DFT results

formula  symmetry  theory  result
Ba2InTaO6  Fm-3m  r²SCAN shifted to the HSE06 gap  refractive index n (λ → ∞) 2.02; optical dielectric constant 4.08; index of refraction at 589 nm 2.06; constringence 40; direct absorption edge (α = 1 μm⁻¹) 5.99 eV; calculated offset of the absorption onset above the band gap 0.08 eV
Na2Mg2BiP  P4mm  r²SCAN shifted to the HSE06 gap  refractive index n (λ → ∞) 2.90; optical dielectric constant 8.38; index of refraction at 589 nm 3.46; long-wavelength Δn 0.080; birefringence value (Δn) at λ = 589 nm 0.275; direct absorption edge (α = 1 μm⁻¹) 1.10 eV
Sc2(SeO3)2(SeO4)  P21/c  r²SCAN shifted to the HSE06 gap  refractive index n (λ → ∞) 1.81; optical dielectric constant 3.26; index of refraction at 589 nm 1.84; long-wavelength Δn 0.135; birefringence value (Δn) at λ = 589 nm 0.146; constringence 38
Sr3SeO6  R-3  r²SCAN shifted to the HSE06 gap  refractive index n (λ → ∞) 1.84; optical dielectric constant 3.39; index of refraction at 589 nm 1.87; long-wavelength Δn 0.016; birefringence value (Δn) at λ = 589 nm 0.016; constringence 49
Li2NiMn2TiO8  C2/m  r²SCAN+U shifted to the HSE06 gap  refractive index n (λ → ∞) 2.23; optical dielectric constant 4.98; index of refraction at 589 nm 2.34; long-wavelength Δn 0.144; birefringence value (Δn) at λ = 589 nm 0.169; direct absorption edge (α = 1 μm⁻¹) 3.23 eV
KYGeS3  P21/m  r²SCAN+rVV10 shifted to the HSE06 gap  refractive index n (λ → ∞) 2.47; optical dielectric constant 6.09; index of refraction at 589 nm 2.75; long-wavelength Δn 0.453; birefringence value (Δn) at λ = 589 nm 0.886; direct absorption edge (α = 1 μm⁻¹) 1.87 eV
Ag6AtCl5  C2/m  r²SCAN shifted to the HSE06 gap + spin-orbit coupling  refractive index n (λ → ∞) 2.23; optical dielectric constant 4.95; index of refraction at 589 nm 2.35; long-wavelength Δn 0.006; birefringence value (Δn) at λ = 589 nm 0.041; direct absorption edge (α = 1 μm⁻¹) 2.27 eV
Cs2GeVF6  Fm-3m  r²SCAN+U shifted to the HSE06 gap  refractive index n (λ → ∞) 1.69; optical dielectric constant 2.85; index of refraction at 589 nm 1.72; constringence 33; direct absorption edge (α = 1 μm⁻¹) 3.49 eV; calculated offset of the absorption onset above the band gap 0.09 eV
C9H11N3O2S  Cc  r²SCAN+rVV10 shifted to the HSE06 gap  refractive index n (λ → ∞) 1.94; optical dielectric constant 3.77; index of refraction at 589 nm 2.07; long-wavelength Δn 0.133; birefringence value (Δn) at λ = 589 nm 0.243; constringence 7.7
Li4MnCl6F  I-4m2  r²SCAN+U shifted to the HSE06 gap  refractive index n (λ → ∞) 1.81; optical dielectric constant 3.27; index of refraction at 589 nm 1.51; long-wavelength Δn 0.084; birefringence value (Δn) at λ = 589 nm 0.383; direct absorption edge (α = 1 μm⁻¹) 1.54 eV
CuNiAlF6  P-31c  r²SCAN+U shifted to the HSE06 gap  refractive index n (λ → ∞) 1.54; optical dielectric constant 2.37; index of refraction at 589 nm 1.59; long-wavelength Δn 0.014; birefringence value (Δn) at λ = 589 nm 0.011; constringence 8.5
Na2CuH3  Cmce  r²SCAN shifted to the HSE06 gap  refractive index n (λ → ∞) 1.98; optical dielectric constant 3.92; index of refraction at 589 nm 2.08; long-wavelength Δn 0.078; birefringence value (Δn) at λ = 589 nm 0.102; constringence 13
CmNbO4  P2/c  r²SCAN shifted to the HSE06 gap  refractive index n (λ → ∞) 2.15; optical dielectric constant 4.63; index of refraction at 589 nm 2.20; long-wavelength Δn 0.135; birefringence value (Δn) at λ = 589 nm 0.150; constringence 34
ordered GeSe0.25S0.75  Pm  r²SCAN+rVV10 shifted to the HSE06 gap  refractive index n (λ → ∞) 3.55; optical dielectric constant 12.6; index of refraction at 589 nm 4.56; long-wavelength Δn 1.162; birefringence value (Δn) at λ = 589 nm 2.840; direct absorption edge (α = 1 μm⁻¹) 1.15 eV
RbCu2PuBr6  R-3  r²SCAN+rVV10 shifted to the HSE06 gap  refractive index n (λ → ∞) 1.78; optical dielectric constant 3.16; index of refraction at 589 nm 1.83; long-wavelength Δn 0.108; birefringence value (Δn) at λ = 589 nm 0.135; constringence 14
C2H6Br2SSe  P21/c  r²SCAN+rVV10 shifted to the HSE06 gap  refractive index n (λ → ∞) 2.09; optical dielectric constant 4.37; index of refraction at 589 nm 2.21; long-wavelength Δn 0.469; birefringence value (Δn) at λ = 589 nm 0.585; constringence 11
TlSbP2S6  P21  r²SCAN+rVV10 shifted to the HSE06 gap  refractive index n (λ → ∞) 2.67; optical dielectric constant 7.11; index of refraction at 589 nm 2.90; long-wavelength Δn 0.238; birefringence value (Δn) at λ = 589 nm 0.307; direct absorption edge (α = 1 μm⁻¹) 2.86 eV
MnIn2Cl4  Pbam  r²SCAN+U+rVV10 shifted to the HSE06 gap  refractive index n (λ → ∞) 2.20; optical dielectric constant 4.83; index of refraction at 589 nm 2.40; long-wavelength Δn 0.078; birefringence value (Δn) at λ = 589 nm 0.300; direct absorption edge (α = 1 μm⁻¹) 2.33 eV
MoSi2O6  C2/c  r²SCAN+U shifted to the HSE06 gap  refractive index n (λ → ∞) 1.85; optical dielectric constant 3.43; index of refraction at 589 nm 1.97; long-wavelength Δn 0.048; birefringence value (Δn) at λ = 589 nm 0.106; direct absorption edge (α = 1 μm⁻¹) 1.99 eV
orthorhombic Gd2TiO5  -  r²SCAN shifted to the HSE06 gap  refractive index n (λ → ∞) 2.01; optical dielectric constant 4.05; index of refraction at 589 nm 2.05; long-wavelength Δn 0.016; birefringence value (Δn) at λ = 589 nm 0.017; constringence 37
C3H4N4O  P21/c  r²SCAN+rVV10 shifted to the HSE06 gap  refractive index n (λ → ∞) 1.75; optical dielectric constant 3.08; index of refraction at 589 nm 1.79; long-wavelength Δn 0.413; birefringence value (Δn) at λ = 589 nm 0.449; constringence 33
SrFeBP2O8(OH)2  C2/c  r²SCAN+U shifted to the HSE06 gap  refractive index n (λ → ∞) 1.70; optical dielectric constant 2.90; index of refraction at 589 nm 1.73; long-wavelength Δn 0.038; birefringence value (Δn) at λ = 589 nm 0.046; constringence 32
Ba2PaSb3  C2/m  r²SCAN+rVV10 shifted to the HSE06 gap  refractive index n (λ → ∞) 3.63; optical dielectric constant 13.2; index of refraction at 589 nm 3.20; long-wavelength Δn 0.228; birefringence value (Δn) at λ = 589 nm 0.183; direct absorption edge (α = 1 μm⁻¹) 1.13 eV
Cs2Hg(CO3)2  C2/m  r²SCAN shifted to the HSE06 gap  refractive index n (λ → ∞) 1.68; optical dielectric constant 2.83; index of refraction at 589 nm 1.71; long-wavelength Δn 0.170; birefringence value (Δn) at λ = 589 nm 0.200; direct absorption edge (α = 1 μm⁻¹) 3.26 eV